At the r2SCAN+rVV10 level, R-3m Pt3Te4(0001) on Fm-3m YSe(100) shows a work of separation of 1.19 J/m2, a shortest nearest-neighbor distance across the interface of 3.05 Å and a Φ(Pt3Te4) − Φ(YSe) of 2.02 eV.